Tricarbonyl(trimethylenemethane)ruthenium adsorbed on a full inhibitor layer of butanethiol (bound by BuSH + OH* → C4H9S* + H2O; 3.1 per nm²), less one molecule per cell, on amorphous Ta<sub>2</sub>O<sub>5</sub> surface bearing 4.7 OH groups per nm² (1.27 nm² supercell) was studied in r2SCAN+rVV10 (remark: not checked against measurements; one patch of a glass that a learned potential made; the slab has a lower form), where its E<sub>ads</sub> of the molecule (negative = bound) equals -0.98 eV.
Methoxo(methyl)bis(methylcyclopentadienyl)hafnium adsorbed on a full inhibitor layer of 3-hexyne (bound by hexyne → C6H9* + ½ H2; 3.4 per nm²), less one molecule per cell, on bare W(110) (1.48 nm² cell) was studied in r2SCAN+rVV10 (remark: not checked against measurements), where its E<sub>ads</sub> of the molecule (negative = bound) equals -0.97 eV.
Tetrakis(dimethylamido)hafnium adsorbed on a full inhibitor layer of butylphosphonic acid (bound by BuPO3H2 → PC4H10O3* + ½ H2; 5.7 per nm²) on clean ruthenium (0001) surface (1.57 nm² supercell) was studied in r2SCAN+rVV10 (remark: not checked against measurements; the reference layer relaxed to a lower form), where its E<sub>ads</sub> of the molecule (negative = bound) equals -0.67 eV.
Within optB88-vdW//r2SCAN+rVV10, diethyl sulfide adsorbed on amorphous HfO<sub>2</sub> surface bearing 6.7 OH groups per nm² (1.19 nm² supercell) (remark: not checked against measurements; one patch of a glass that a learned potential made) is found to have an E<sub>ads</sub> of the molecule (negative = bound) of -1.27 eV.
Within RPBE//r2SCAN+rVV10, acetic acid adsorbed on disordered RuO2 layer on Ru(0001), with 3.8 OH per nm² (a model of ruthenium's native oxide) (1.57 nm² cell) (remark: not checked against measurements; its electronic state is in doubt; one patch of a glass that a learned potential made) is found to have an E<sub>ads</sub> of the molecule (negative = bound) of -0.21 eV.
Within HSE06-D3(BJ)//r2SCAN+rVV10, tricarbonyl(trimethylenemethane)ruthenium adsorbed on a full inhibitor layer of bis(dimethylamino)dimethylsilane (bound by SiMe2(NMe2)2 + H* → SiC4H12N* + C2H7N; 2.0 per nm²) on β-Si<sub>3</sub>N<sub>4</sub>(0001) with surface group densities of 6.0 nm⁻² (OH) and 6.0 nm⁻² (NH) (1.50 nm² supercell) (remark: not checked against measurements; the slab has a lower form) is found to have an E<sub>ads</sub> of the molecule (negative = bound) of -0.46 eV.
AsH3 adsorbed on methyl-functionalized amorphous SiO<sub>2</sub> (model of SiOCH) with 2.8 Si-CH<sub>3</sub>/nm² and 1.4 OH/nm² (1.45 nm² supercell) was studied in HSE06-D3(BJ)//r2SCAN+rVV10 (remark: not checked against measurements; one patch of a glass that a learned potential made; the slab may have a lower form), where its E<sub>ads</sub> of the molecule (negative = bound) equals -0.50 eV.
Within optB88-vdW//r2SCAN+rVV10, RuO4 adsorbed on a full inhibitor layer of CF3COOH (bound by CF3COOH → C2O2F3* + ½ H2; 6.1 per nm²) on clean copper (111) surface (1.48 nm² supercell) (remark: not checked against measurements; it binds more strongly between the inhibitors) is found to have an E<sub>ads</sub> of the molecule (negative = bound) of -0.34 eV.
Within r2SCAN+rVV10, tetrakis(dimethylamido)molybdenum adsorbed on a full inhibitor layer of (dimethylamino)trimethylsilane (bound by SiMe3(NMe2) → SiC5H14N* + ½ H2; 2.0 per nm²) on bare Mo(110) (1.54 nm² cell) (remark: not checked against measurements) is found to have an E<sub>ads</sub> of the molecule (negative = bound) of -0.62 eV.
Butylphosphonic acid adsorbed on bare (100) face of TiN (1.16 nm² supercell) was studied in rev-vdW-DF2//r2SCAN+rVV10 (remark: not checked against measurements; the adsorbed molecule has all but reacted), where its E<sub>ads</sub> of the molecule (negative = bound) equals -1.46 eV.
AsH3 adsorbed on Si(100)-(2×1):Cl with one Cl per dimer atom (1.18 nm² supercell) was studied in r2SCAN+rVV10 (remark: not checked against measurements), where its E<sub>ads</sub> of the molecule (negative = bound) equals -0.15 eV.
MoO2Cl2 adsorbed on a full inhibitor layer of ethanol (bound by EtOH → C2H5O* + ½ H2; 5.4 per nm²) on clean cobalt (0001) surface (1.47 nm² supercell) was studied in r2SCAN+rVV10 (remark: not checked against measurements; it binds more strongly between the inhibitors; the adsorbed precursor is ionized, so this holds only at about one per cell), where its E<sub>ads</sub> of the molecule (negative = bound) equals -0.82 eV.
Within HSE06-D3(BJ)//r2SCAN+rVV10, acetylacetone (enol) adsorbed on amorphous Al<sub>2</sub>O<sub>3</sub> surface bearing 7.2 OH groups per nm² (1.11 nm² supercell) (remark: not checked against measurements; one patch of a glass that a learned potential made; the slab has a lower form) is found to have an E<sub>ads</sub> of the molecule (negative = bound) of -1.39 eV.
Butanethiol adsorbed on hydroxylated (0001) face of hexagonal La<sub>2</sub>O<sub>3</sub> at an areal OH density of 10.0 nm⁻² (1.20 nm² supercell) was studied in r2SCAN+rVV10 (remark: not checked against measurements; includes a rearrangement of the surface; the slab has a lower form; the surface has many forms, and lower ones may exist), where its E<sub>ads</sub> of the molecule (negative = bound) equals -0.82 eV.
Tetrakis(dimethylamido)zirconium adsorbed on Cu2O(100) with 5.6 bridging OH per nm² (a model of copper's native oxide) (1.43 nm² cell) was studied in optB88-vdW//r2SCAN+rVV10 (remark: not checked against measurements; includes a rearrangement of the surface), where its E<sub>ads</sub> of the molecule (negative = bound) equals -1.54 eV.
Tricarbonyl(trimethylenemethane)ruthenium adsorbed on hydroxylated m-ZrO<sub>2</sub>(-111) surface (4.5 bridging OH/nm²) (1.33 nm² supercell) was studied in rev-vdW-DF2//r2SCAN+rVV10 (remark: not checked against measurements), where its E<sub>ads</sub> of the molecule (negative = bound) equals -0.59 eV.